Simulation summary

Formula	Space group	Case	Method	net unpaired spin on all iridium atoms combined [electrons]	net unpaired spin on all oxygen atoms combined [electrons]	net unpaired spin on all silicon atoms combined [electrons]
quartz (silicon dioxide)	P3221, No. 154	Ir substitutional on Si (Ir_Si), -1 charge state, S = 1, near-C2 symmetry	HSE06	1.44	0.56	0.01